* fluorinated anatase TiO2(101), with 5.2 terminal F and 5.2 bridging F per nm², etch step *TiF2 + HF(g) → *TiF2-F + H (on 1 F) (HF splitting its H-F bond), 1.16 nm² slab model: r2SCAN+rVV10 (remark: not checked against measurements) adsorption energy of the pre-reaction complex (negative if exothermic) -0.26 eV, energy of the same dissociation (from the separated reactants to its lowest product found, which may be bonded otherwise than in the equation) 0.40 eV